r2SCAN meta-GGA gives the (12-30) surface of Nd2Mn3Cu9As7 in P-6 a surface energy σ of 1.00 J/m2. GGA-PBEsol predicts that CaAu$_{2}$Cd$_{5}$ in Immm, No. 71 has a formation energy from the elements of -0.31 eV/atom. r2SCAN+rVV10 gives CsSnSbTe$_{3}$ in P2$_{1}$/m, No. 11 a computed band gap E$_{g}$ of 0.89 eV. HSE06 hybrid DFT predicts that TeSeO$_{4}$ in Ima2, No. 46 has a computed band gap E$_{g}$ of 4.19 eV. GGA-PBEsol gives the (211) Ti$_{2}$ZnIn surface in P4/mmm, No. 123 a surface energy σ of 1.83 J/m2. the RPA on the bulk modulus (on r2SCAN's orbitals) predicts that Si3As4 in P-43m has a B$_{0}$ (RPA) of 68 GPa. r2SCAN meta-GGA predicts that IrSi2 in Fm-3m has an energy difference (rutile type minus reference structure) of 266 meV/atom. r2SCAN meta-GGA gives inverse trirutile V$_{2}$WO$_{6}$ a computed band gap E$_{g}$ of 0.22 eV.